Relaxed structures from a DFT study of interstitial Si near the interface of SiO2 on Si(001) (model 3)

They can include metastable forms and reference structures, such as a clean host or a free molecule. Learned potentials proposed many of the starting structures, and made any amorphous part.

A periodic cell (H6O69Si134), relaxed in r2SCAN:
209
Lattice="10.8886 0 0 0 10.8886 0 0.5359 0.1607 30.0152" pbc="T T T"
O 8.313 2.677 0.238
O 2.808 8.166 0.158
Si 1.661 7.068 0.611
Si 3.928 9.291 0.622
Si 1.275 1.255 0.71
Si 4.402 4.064 0.657
Si 9.137 9.06 0.746
Si 7.248 1.529 0.768
Si 9.43 3.734 0.845
Si 7.443 7.347 0.759
Si 2.815 5.379 1.85
Si 5.57 8.184 1.933
Si 2.825 0.013 1.961
Si 8.316 5.491 1.958
Si 0.088 8.177 1.966
Si 5.681 2.735 2.065
Si 8.298 10.814 2.09
Si 10.92 2.573 2.184
Si 4.215 1.366 3.323
Si 1.472 4.061 3.312
Si 4.21 6.743 3.255
Si 1.446 9.55 3.336
Si 6.977 4.146 3.396
Si 9.701 6.768 3.368
Si 6.828 9.546 3.397
Si 9.613 1.237 3.525
Si 2.84 8.138 4.623
Si 2.843 2.723 4.681
Si 0.149 5.414 4.723
Si 5.547 5.454 4.712
Si 8.266 8.151 4.676
Si 5.52 0.025 4.751
Si 8.281 2.722 4.755
Si 0.135 10.825 4.811
Si 1.5 6.804 6.049
Si 4.157 9.512 6.043
Si 1.487 1.367 6.077
Si 6.895 1.383 6.097
Si 4.19 4.085 6.061
Si 9.666 4.067 6.087
Si 6.912 6.816 6.068
Si 9.611 9.48 6.098
Si 5.541 2.742 7.437
Si 11.013 2.712 7.447
Si 8.281 5.438 7.409
Si 2.842 5.452 7.428
Si 10.998 8.133 7.42
Si 5.539 8.188 7.413
Si 2.823 10.88 7.421
Si 8.267 10.891 7.432
Si 4.174 1.374 8.766
Si 9.629 1.361 8.801
Si 1.481 4.083 8.789
Si 6.918 4.099 8.783
Si 4.192 6.831 8.789
Si 9.641 6.783 8.779
Si 1.45 9.523 8.77
Si 6.885 9.551 8.788
Si 2.849 2.735 10.147
Si 10.997 5.426 10.139
Si 5.574 5.481 10.13
Si 2.808 8.185 10.147
Si 8.258 8.157 10.098
Si 5.519 10.934 10.134
Si 10.997 10.879 10.14
Si 8.262 2.736 10.155
Si 1.487 1.356 11.484
Si 6.847 1.417 11.511
Si 4.216 4.136 11.482
Si 9.635 4.092 11.516
Si 1.459 6.787 11.498
Si 6.928 6.825 11.514
Si 9.599 9.51 11.451
Si 4.158 9.585 11.491
Si 11.014 2.707 12.817
Si 10.906 8.103 12.807
Si 5.539 8.228 12.799
Si 8.195 10.86 12.76
Si 5.546 2.845 12.913
Si 2.875 5.472 12.861
Si 8.287 5.461 12.899
Si 2.819 10.923 12.908
Si 9.559 1.326 14.042
Si 1.386 9.439 14.1
Si 1.508 4.067 14.162
Si 4.234 6.907 14.203
Si 6.876 9.543 14.2
Si 4.181 1.482 14.253
Si 6.936 4.188 14.34
Si 9.607 6.806 14.316
Si 10.829 10.751 15.352
Si 5.634 0.171 15.51
Si 8.377 2.716 15.52
Si 11.086 5.416 15.541
Si 2.77 8.204 15.518
Si 8.177 8.184 15.642
Si 2.99 2.979 15.654
Si 5.712 5.779 15.666
O 0.971 0.894 16.095
Si 3.956 9.905 16.585
Si 10.101 3.695 16.777
Si 4.173 4.567 16.809
Si 7.292 1.182 16.916
Si 1.763 6.546 16.9
Si 9.365 9.727 16.865
Si 0.796 2.031 17.233
O 2.32 2.603 17.163
Si 6.751 7.192 17.308
H 3.07 10.824 17.346
O 2.948 5.52 17.409
O 8.319 10.883 17.402
O 4.975 3.73 17.959
H 9.666 4.118 18.121
Si 5.138 8.791 18.131
O 0.956 7.071 18.212
O 9.978 8.973 18.188
O 6.84 1.958 18.276
O 0.352 1.259 18.584
Si 6.274 3.367 18.845
O 4 7.822 18.844
O 7.467 4.486 18.864
Si 10.543 7.657 18.96
O 9.4 6.493 19.06
Si 7.822 6.056 19.183
O 5.778 9.819 19.239
Si 4.788 6.519 19.534
Si 10.951 1.283 20.172
O 5.791 3.135 20.356
O 11.042 8.15 20.418
O 9.358 1.241 20.515
O 0.691 2.665 20.704
Si 5.61 10.407 20.741
O 4.612 0.788 20.841
O 7.478 6.31 20.78
O 0.696 10.804 20.798
O 3.261 3.001 21.095
O 7.044 10.956 21.21
Si 4.715 2.35 21.266
Si 10.906 9.442 21.383
O 1.655 5.056 21.453
Si 8.582 0.278 21.573
Si 1.786 3.418 21.617
Si 4.756 7.607 21.597
O 9.319 9.724 21.574
O 5.053 9.213 21.684
O 3.152 7.369 21.896
Si 7.142 6.125 22.374
Si 2.349 6.096 22.492
O 5.721 6.853 22.689
O 5.272 2.533 22.778
O 7.072 4.548 22.759
O 0.69 9.113 22.8
O 8.693 0.928 23.041
O 1.463 2.916 23.114
O 3.472 5.18 23.215
O 8.224 6.889 23.305
O 1.299 6.667 23.574
Si 6.25 3.473 23.665
H 1.953 3.267 23.865
Si 0.754 8.116 24.061
Si 8.089 1.139 24.515
O 7.215 2.501 24.518
O 5.376 4.315 24.736
Si 3.947 5.048 24.744
O 10.203 7.86 24.712
Si 8.752 7.195 24.806
O 7.188 10.726 24.919
O 1.679 8.803 25.173
O 2.783 4.102 25.37
O 4.018 6.493 25.441
O 9.337 1.353 25.522
O 8.784 5.759 25.57
O 7.89 8.267 25.665
O 5.401 8.785 25.753
Si 6.861 9.488 25.926
O 0.766 2.608 26.18
H 3.029 10.678 26.173
Si 4.544 7.608 26.491
Si 2.269 9.474 26.518
Si 10.159 2.158 26.651
Si 2.035 3.483 26.658
O 9.367 3.533 27.006
Si 8.983 5.111 27.037
O 3.268 8.347 27.162
O 3.106 2.534 27.404
O 6.93 10.127 27.423
O 5.25 4.12 27.454
O 1.078 9.893 27.538
O 1.625 4.717 27.605
O 5.443 6.8 27.581
O 5.397 1.412 27.738
O 10.175 5.96 27.761
O 10.34 1.124 27.889
O 7.602 5.265 27.852
Si 4.568 2.763 28.046
Si 6.024 5.39 28.132
Si 6.158 0.183 28.488
Si 0.591 5.467 28.589
Si 11.026 10.706 28.574
O 9.919 9.687 29.184
O 1.389 6.678 29.298
H 7.693 7.276 29.339
O 5.086 10.156 29.291
O 7.217 0.872 29.488
O 4.431 3.043 29.637
H 2.319 2.379 29.747
O 10.947 4.385 29.654
O 5.772 5.303 29.737
O 0.976 0.287 29.872

A periodic cell (H6O69Si134), relaxed in r2SCAN:
209
Lattice="10.8886 0 0 0 10.8886 0 0.5359 0.1607 30.0152" pbc="T T T"
O 2.8 8.195 0.146
O 8.309 2.71 0.25
Si 4.397 4.104 0.65
Si 1.645 7.102 0.596
Si 3.914 9.321 0.624
Si 1.265 1.296 0.71
Si 7.242 1.564 0.775
Si 7.448 7.378 0.775
Si 9.139 9.094 0.76
Si 9.417 3.776 0.854
Si 2.814 5.418 1.844
Si 5.572 8.223 1.937
Si 2.818 0.046 1.964
Si 8.32 5.528 1.982
Si 0.097 8.212 1.974
Si 5.682 2.779 2.067
Si 8.306 10.854 2.096
Si 0.038 2.624 2.186
Si 4.226 1.397 3.324
Si 1.491 4.099 3.32
Si 4.222 6.775 3.256
Si 1.46 9.579 3.349
Si 6.987 4.174 3.41
Si 9.723 6.8 3.381
Si 6.844 9.579 3.403
Si 9.632 1.274 3.528
Si 2.867 8.174 4.634
Si 2.869 2.762 4.688
Si 0.181 5.454 4.738
Si 5.567 5.493 4.72
Si 8.294 8.191 4.683
Si 5.546 0.066 4.757
Si 8.307 2.758 4.766
Si 0.159 10.865 4.819
Si 1.523 1.401 6.085
Si 6.93 1.414 6.112
Si 4.225 4.12 6.074
Si 9.702 4.1 6.097
Si 1.54 6.838 6.068
Si 6.949 6.851 6.07
Si 4.195 9.545 6.053
Si 9.647 9.516 6.11
Si 8.325 5.481 7.415
Si 0.155 8.175 7.436
Si 5.594 8.227 7.42
Si 2.869 10.919 7.43
Si 8.314 0.04 7.45
Si 0.17 2.749 7.458
Si 5.585 2.782 7.452
Si 2.895 5.493 7.451
Si 4.227 1.406 8.782
Si 9.688 1.395 8.819
Si 1.538 4.112 8.802
Si 6.976 4.138 8.792
Si 9.691 6.818 8.792
Si 4.266 6.872 8.808
Si 1.507 9.561 8.785
Si 6.941 9.582 8.806
Si 5.585 0.084 10.149
Si 11.062 5.463 10.144
Si 8.322 8.195 10.124
Si 2.907 2.766 10.169
Si 8.328 2.782 10.164
Si 5.652 5.519 10.156
Si 2.892 8.241 10.157
Si 11.066 10.919 10.163
Si 1.56 1.387 11.525
Si 6.921 1.459 11.516
Si 9.719 4.12 11.53
Si 4.292 4.161 11.494
Si 1.551 6.823 11.476
Si 9.674 9.547 11.474
Si 4.232 9.642 11.529
Si 7.016 6.854 11.554
Si 11.036 8.144 12.793
Si 5.614 8.269 12.821
Si 8.278 10.922 12.771
Si 11.082 2.734 12.856
Si 5.623 2.873 12.931
Si 2.945 5.505 12.852
Si 8.414 5.492 12.933
Si 2.917 0.105 12.976
Si 9.639 1.355 14.103
Si 1.479 9.478 14.13
Si 1.599 4.102 14.176
Si 4.295 6.92 14.197
Si 6.966 9.6 14.189
Si 7.038 4.194 14.331
Si 9.809 6.834 14.316
Si 4.269 1.576 14.356
Si 10.956 10.799 15.407
Si 2.865 8.229 15.548
Si 8.382 8.257 15.516
Si 5.703 0.184 15.556
Si 8.437 2.736 15.585
Si 0.361 5.41 15.626
Si 5.846 5.831 15.586
Si 3.026 3.106 15.768
O 1.122 0.954 16.118
Si 4.084 9.852 16.667
Si 10.168 3.72 16.832
Si 4.393 4.643 16.852
Si 9.501 9.731 16.884
Si 7.371 1.149 16.969
Si 1.907 6.621 17.027
Si 7.075 7.178 17.086
Si 0.845 2.049 17.287
O 2.34 2.724 17.263
O 8.424 10.859 17.407
H 3.22 10.699 17.534
O 3.414 5.883 17.8
O 5.145 3.651 17.875
Si 5.467 8.65 17.969
H 9.796 4.175 18.181
O 10.065 8.917 18.187
O 1.013 7.032 18.311
O 6.898 1.843 18.357
O 0.356 1.213 18.589
Si 6.385 3.298 18.876
O 7.649 4.317 18.882
O 9.322 6.436 18.956
Si 4.532 6.813 18.999
Si 10.48 7.545 18.981
O 5.995 9.703 19.145
O 5.808 5.859 19.222
Si 7.647 5.962 19.167
Si 10.867 1.104 20.163
O 5.74 3.081 20.327
O 9.262 0.992 20.455
O 10.942 7.989 20.47
Si 5.582 10.245 20.618
O 4.657 0.686 20.677
O 0.641 10.62 20.737
O 0.57 2.441 20.825
O 7.693 6.263 20.816
O 3.18 2.823 21.004
Si 4.67 2.233 21.181
Si 4.295 7.473 21.219
O 4.727 9.045 21.318
O 6.962 10.652 21.347
Si 10.875 9.293 21.417
O 1.496 4.813 21.502
Si 1.733 3.191 21.648
Si 8.511 10.985 21.602
O 9.306 9.583 21.702
O 2.795 7.23 21.774
O 5.384 6.626 22.069
Si 6.9 6.051 22.204
Si 2.139 5.93 22.483
O 6.881 4.478 22.638
O 5.172 2.401 22.718
O 0.748 9.002 22.807
O 8.639 0.883 23.003
O 1.571 2.662 23.162
O 3.358 5.142 23.192
O 7.557 6.886 23.437
Si 6.132 3.393 23.578
O 1.11 6.489 23.589
H 2.029 3.098 23.888
Si 0.534 7.948 24.011
O 9.861 7.766 24.267
O 7.143 2.47 24.437
Si 8.047 1.131 24.477
O 5.266 4.221 24.67
Si 3.882 5.03 24.704
Si 8.467 7.152 24.738
O 7.176 10.714 24.929
O 1.236 8.495 25.343
O 2.712 4.137 25.385
O 4.05 6.495 25.355
O 9.298 1.4 25.474
O 8.692 5.743 25.524
O 7.845 8.257 25.758
O 5.359 8.818 25.753
H 2.756 10.476 25.776
Si 6.828 9.501 25.954
O 0.719 2.638 26.211
Si 4.498 7.616 26.439
Si 2.074 9.353 26.427
Si 10.1 2.181 26.635
Si 1.994 3.507 26.678
O 9.3 3.55 26.997
Si 8.934 5.134 27.001
O 3.177 8.321 27.06
O 3.082 2.559 27.405
O 5.228 4.151 27.438
O 6.899 10.157 27.441
O 1.613 4.742 27.637
O 5.373 6.825 27.562
O 1.078 9.944 27.561
O 5.38 1.448 27.739
O 10.154 5.976 27.696
O 7.57 5.326 27.842
O 10.266 1.126 27.861
Si 4.547 2.798 28.039
Si 5.99 5.43 28.115
Si 6.136 0.224 28.498
Si 0.552 5.513 28.573
Si 10.994 10.746 28.572
O 9.911 9.707 29.195
O 1.343 6.729 29.291
O 5.063 10.201 29.3
H 7.712 7.292 29.355
O 7.198 0.91 29.5
O 4.426 3.081 29.632
O 10.897 4.447 29.647
O 5.75 5.347 29.723
H 2.33 2.414 29.753
O 0.927 0.364 29.867

A periodic cell (H6O69Si134, charge +1, net moment 1 μB), relaxed in r2SCAN:
209
Lattice="10.8886 0 0 0 10.8886 0 0.5359 0.1607 30.0152" pbc="T T T"
O 2.827 8.196 0.163
O 8.325 2.711 0.254
Si 4.368 4.083 0.635
Si 1.681 7.106 0.631
Si 3.945 9.316 0.638
Si 1.28 1.258 0.7
Si 9.141 9.069 0.743
Si 7.254 1.567 0.775
Si 7.444 7.369 0.773
Si 9.436 3.768 0.87
Si 2.817 5.403 1.858
Si 5.578 8.204 1.949
Si 2.832 0.033 1.968
Si 5.655 2.749 2.046
Si 8.309 5.513 1.973
Si 0.089 8.196 1.974
Si 8.303 10.833 2.077
Si 0.054 2.597 2.178
Si 4.219 1.377 3.33
Si 1.482 4.081 3.319
Si 4.214 6.759 3.258
Si 1.447 9.567 3.338
Si 6.958 4.157 3.383
Si 9.706 6.783 3.375
Si 6.841 9.568 3.399
Si 9.625 1.251 3.507
Si 2.84 8.149 4.622
Si 2.849 2.736 4.683
Si 8.277 2.73 4.733
Si 0.151 5.425 4.728
Si 5.543 5.465 4.709
Si 8.272 8.167 4.676
Si 5.526 0.035 4.756
Si 0.134 10.839 4.807
Si 4.16 9.514 6.043
Si 1.487 1.376 6.069
Si 6.904 1.392 6.095
Si 4.197 4.096 6.062
Si 9.661 4.07 6.075
Si 1.506 6.813 6.051
Si 6.911 6.826 6.053
Si 9.617 9.492 6.097
Si 11.009 2.713 7.437
Si 5.548 2.75 7.434
Si 8.272 5.444 7.388
Si 2.847 5.455 7.428
Si 11.002 8.142 7.418
Si 5.543 8.183 7.409
Si 2.82 10.884 7.41
Si 8.273 10.897 7.432
Si 4.172 1.377 8.748
Si 9.637 1.361 8.804
Si 1.482 4.079 8.775
Si 6.929 4.104 8.779
Si 4.205 6.822 8.794
Si 9.628 6.784 8.753
Si 1.453 9.53 8.769
Si 6.887 9.551 8.778
Si 2.841 2.719 10.138
Si 10.978 5.419 10.097
Si 5.58 5.458 10.142
Si 2.821 8.192 10.132
Si 8.26 8.156 10.087
Si 5.517 10.938 10.109
Si 8.274 2.741 10.151
Si 11.001 10.88 10.152
Si 1.437 6.783 11.425
Si 1.494 1.351 11.508
Si 6.842 1.419 11.48
Si 4.213 4.093 11.484
Si 9.668 4.077 11.514
Si 6.941 6.817 11.505
Si 9.591 9.509 11.452
Si 4.164 9.602 11.479
Si 8.181 10.883 12.741
Si 2.812 5.447 12.773
Si 10.936 8.1 12.771
Si 5.545 8.236 12.766
Si 11.036 2.703 12.859
Si 5.531 2.777 12.931
Si 8.318 5.446 12.873
Si 2.833 10.917 12.935
Si 4.131 6.907 14.044
Si 9.546 1.317 14.057
Si 1.387 9.431 14.105
Si 1.571 4.055 14.199
Si 6.87 9.562 14.177
Si 6.949 4.149 14.27
Si 9.691 6.769 14.267
Si 4.192 1.421 14.356
Si 5.601 5.758 15.39
Si 10.852 10.759 15.365
Si 8.336 2.687 15.538
Si 2.751 8.144 15.503
Si 8.324 8.252 15.49
Si 11.134 5.396 15.57
Si 5.588 10.923 15.658
Si 3.055 2.978 15.756
O 1.015 0.93 16.049
Si 10.095 3.679 16.743
Si 4.291 4.609 16.843
Si 6.61 7.37 16.752
Si 3.798 9.79 16.778
Si 1.823 6.51 16.943
Si 9.421 9.718 16.899
Si 7.288 1.126 16.964
Si 0.79 2.035 17.212
O 2.313 2.619 17.234
H 2.878 10.758 17.423
O 8.358 10.856 17.441
O 3.1 5.593 17.473
O 5.275 3.989 18.019
H 9.728 4.115 18.097
Si 5.339 8.88 18.132
O 9.97 8.874 18.199
O 6.841 1.914 18.331
O 1.083 7.114 18.271
O 11.184 1.224 18.528
Si 6.348 6.482 18.805
Si 6.446 3.349 18.957
Si 10.645 7.646 19.023
O 6.005 10.005 19.112
O 7.809 4.263 19.168
O 9.604 6.395 19.201
O 5.147 7.617 19.446
Si 8.232 5.749 19.793
Si 10.952 1.332 20.122
O 5.815 3.162 20.42
O 9.376 1.324 20.535
O 11.105 8.233 20.462
O 0.724 2.727 20.568
Si 5.716 10.517 20.632
O 4.631 0.811 20.702
O 0.722 10.884 20.784
O 3.267 2.991 21.085
Si 4.838 7.696 21.131
O 7.076 0.169 21.255
Si 4.71 2.336 21.261
O 1.714 5.073 21.349
O 8.326 5.784 21.404
O 3.321 7.246 21.371
Si 10.938 9.54 21.408
Si 1.784 3.445 21.543
O 5.122 9.237 21.46
Si 8.62 0.377 21.619
O 9.347 9.816 21.597
O 5.875 6.677 21.792
Si 2.5 6.147 22.264
Si 7.157 5.964 22.516
O 5.221 2.36 22.792
O 0.722 9.27 22.842
O 1.392 2.966 23.027
O 6.81 4.489 23.029
O 8.703 1.043 23.078
O 3.606 5.316 23.111
O 1.527 6.857 23.317
O 7.616 6.959 23.686
Si 6.049 3.3 23.817
H 1.72 3.414 23.816
Si 0.704 8.095 23.953
O 10.09 7.61 24.242
Si 8.098 1.133 24.572
O 7.075 2.386 24.65
Si 3.834 5.074 24.694
O 5.03 4.012 24.838
Si 8.689 7.171 24.887
O 7.319 10.636 24.916
O 2.484 4.367 25.256
O 1.374 8.61 25.308
O 4.155 6.49 25.376
O 9.336 1.41 25.565
O 8.826 5.73 25.614
O 5.586 8.708 25.741
O 8.155 8.327 25.893
H 2.867 10.577 25.868
Si 7.001 9.471 26.004
O 0.752 2.659 26.201
Si 4.629 7.603 26.46
Si 2.198 9.412 26.455
Si 2.009 3.585 26.604
Si 10.167 2.183 26.71
O 3.323 8.372 27.03
O 9.372 3.544 27.107
Si 9.031 5.131 27.104
O 3.216 2.681 27.163
O 5.424 4.132 27.46
O 6.956 10.185 27.454
O 5.451 6.807 27.61
O 1.167 9.917 27.597
O 5.365 1.428 27.746
O 1.677 4.723 27.684
O 10.246 5.996 27.754
O 10.383 1.116 27.909
O 7.677 5.37 27.936
Si 4.602 2.832 27.98
Si 6.09 5.428 28.18
Si 6.155 0.23 28.507
Si 0.631 5.506 28.627
Si 11.052 10.693 28.604
O 9.934 9.661 29.169
O 1.424 6.731 29.305
O 5.107 10.181 29.309
H 7.683 7.321 29.353
O 7.218 0.94 29.482
O 4.345 3.139 29.555
H 2.301 2.309 29.653
O 10.951 4.449 29.691
O 5.79 5.33 29.772
O 0.939 0.261 29.943

A periodic cell (H6O69Si134, charge +1, net moment 1 μB), relaxed in r2SCAN:
209
Lattice="10.8886 0 0 0 10.8886 0 0.5359 0.1607 30.0152" pbc="T T T"
O 8.318 2.672 0.237
O 2.808 8.167 0.153
Si 4.407 4.066 0.648
Si 1.66 7.068 0.594
Si 3.928 9.293 0.607
Si 1.272 1.253 0.697
Si 7.443 7.341 0.746
Si 9.132 9.058 0.734
Si 7.251 1.526 0.756
Si 9.434 3.734 0.832
Si 2.82 5.382 1.845
Si 5.574 8.184 1.923
Si 2.825 0.014 1.952
Si 8.318 5.49 1.953
Si 0.088 8.178 1.958
Si 5.684 2.733 2.062
Si 8.303 10.812 2.088
Si 0.042 2.579 2.177
Si 4.215 6.746 3.243
Si 4.219 1.362 3.312
Si 1.48 4.064 3.305
Si 1.449 9.549 3.323
Si 6.981 4.144 3.385
Si 9.706 6.767 3.357
Si 6.832 9.544 3.388
Si 9.62 1.241 3.51
Si 2.846 8.139 4.62
Si 2.851 2.722 4.676
Si 0.156 5.416 4.718
Si 5.553 5.457 4.706
Si 8.273 8.15 4.672
Si 5.525 10.912 4.746
Si 8.288 2.723 4.751
Si 0.141 10.825 4.805
Si 4.199 4.087 6.05
Si 1.507 6.804 6.04
Si 4.164 9.511 6.037
Si 1.494 1.366 6.068
Si 6.902 1.381 6.087
Si 9.674 4.068 6.078
Si 6.92 6.815 6.059
Si 9.619 9.482 6.088
Si 0.133 2.712 7.444
Si 5.552 2.744 7.432
Si 8.291 5.438 7.407
Si 2.851 5.451 7.423
Si 11.01 8.135 7.416
Si 5.549 8.185 7.41
Si 2.832 10.88 7.418
Si 8.275 10.891 7.429
Si 4.184 1.378 8.757
Si 9.638 1.361 8.794
Si 1.492 4.084 8.781
Si 6.929 4.098 8.778
Si 4.203 6.827 8.781
Si 9.65 6.786 8.77
Si 1.46 9.523 8.765
Si 6.894 9.552 8.781
Si 2.86 2.736 10.145
Si 11.01 5.429 10.133
Si 5.583 5.474 10.13
Si 2.825 8.185 10.141
Si 8.27 8.159 10.094
Si 5.53 10.938 10.128
Si 11.006 10.88 10.137
Si 8.276 2.735 10.155
Si 9.609 9.512 11.449
Si 1.497 1.358 11.476
Si 6.859 1.416 11.507
Si 4.228 4.128 11.486
Si 9.651 4.095 11.509
Si 1.478 6.788 11.486
Si 6.936 6.826 11.502
Si 4.168 9.592 11.482
Si 11.036 2.712 12.816
Si 10.936 8.11 12.794
Si 5.552 8.236 12.786
Si 8.207 10.862 12.764
Si 5.556 2.829 12.922
Si 2.888 5.473 12.859
Si 8.296 5.463 12.883
Si 2.826 10.924 12.904
Si 9.575 1.335 14.036
Si 1.395 9.453 14.105
Si 1.535 4.062 14.169
Si 4.239 6.926 14.184
Si 6.885 9.541 14.199
Si 4.191 1.457 14.265
Si 6.947 4.189 14.325
Si 9.637 6.804 14.279
Si 10.846 10.775 15.362
Si 5.621 0.131 15.537
Si 8.389 2.72 15.51
Si 11.082 5.406 15.522
Si 2.781 8.217 15.519
Si 5.727 5.797 15.626
Si 8.246 8.2 15.602
Si 3.016 2.959 15.672
O 0.997 0.915 16.098
Si 3.977 9.852 16.678
Si 10.109 3.695 16.78
Si 4.18 4.598 16.777
Si 7.282 1.192 16.89
Si 1.744 6.552 16.862
Si 9.377 9.759 16.873
O 2.345 2.606 17.185
Si 6.855 7.2 17.218
Si 0.818 2.039 17.25
O 2.922 5.513 17.35
H 3.097 10.771 17.447
O 8.304 10.897 17.409
O 4.991 3.944 18.039
H 9.662 4.136 18.116
Si 5.238 8.67 18.133
O 6.779 2.009 18.213
O 0.962 7.082 18.195
O 9.979 8.988 18.192
O 0.367 1.262 18.595
O 4.212 7.511 18.734
Si 6.276 3.405 18.856
O 7.472 4.518 18.917
Si 10.564 7.682 18.963
O 9.415 6.525 19.11
Si 7.84 6.092 19.192
O 5.76 9.66 19.328
Si 4.326 6.337 19.851
Si 10.949 1.294 20.182
O 5.788 3.116 20.352
O 11.103 8.178 20.404
O 9.352 1.232 20.506
O 0.669 2.688 20.712
O 4.615 0.776 20.807
O 7.384 6.375 20.758
Si 5.602 10.384 20.771
O 0.705 10.828 20.826
O 3.244 2.987 21.087
O 7.045 10.932 21.203
Si 4.701 2.338 21.255
Si 10.923 9.452 21.389
O 1.639 5.066 21.486
O 9.328 9.708 21.548
Si 8.585 0.26 21.564
Si 1.778 3.42 21.625
Si 4.696 7.667 21.736
O 5.013 9.257 21.785
O 3.084 7.423 22.02
Si 7.117 6.146 22.365
Si 2.298 6.093 22.561
O 7.033 4.564 22.717
O 5.707 6.882 22.742
O 5.256 2.525 22.766
O 0.689 9.103 22.808
O 8.701 0.897 23.036
O 1.466 2.909 23.12
O 3.458 5.194 23.238
O 8.223 6.888 23.282
Si 6.242 3.473 23.639
O 1.232 6.645 23.63
H 1.973 3.239 23.871
Si 0.722 8.123 24.085
Si 8.084 1.134 24.501
O 7.229 2.509 24.472
O 5.381 4.311 24.723
O 10.16 7.908 24.72
Si 3.95 5.038 24.763
Si 8.727 7.203 24.795
O 7.164 10.734 24.908
O 1.663 8.8 25.187
O 2.793 4.078 25.374
O 9.323 1.349 25.518
O 4.016 6.483 25.46
O 8.777 5.767 25.554
O 7.836 8.257 25.642
O 5.364 8.8 25.754
Si 6.832 9.495 25.913
O 0.761 2.597 26.175
H 3.027 10.672 26.177
Si 4.531 7.612 26.503
Si 2.26 9.475 26.528
Si 10.149 2.158 26.641
Si 2.029 3.471 26.657
O 9.363 3.538 26.989
Si 8.977 5.114 27.02
O 3.249 8.34 27.175
O 3.095 2.527 27.415
O 5.23 4.133 27.45
O 6.921 10.131 27.411
O 1.072 9.902 27.547
O 1.616 4.716 27.59
O 5.441 6.814 27.591
O 5.402 1.425 27.733
O 10.167 5.963 27.749
O 7.594 5.264 27.835
O 10.326 1.13 27.888
Si 4.561 2.769 28.043
Si 6.02 5.396 28.125
Si 6.155 0.189 28.476
Si 0.585 5.469 28.573
Si 11.011 10.713 28.571
O 9.904 9.687 29.176
O 1.387 6.677 29.286
H 7.696 7.267 29.327
O 5.081 10.164 29.28
O 7.218 0.867 29.483
O 4.429 3.045 29.636
O 10.944 4.388 29.642
H 2.318 2.365 29.724
O 5.781 5.302 29.733
O 0.947 0.29 29.882
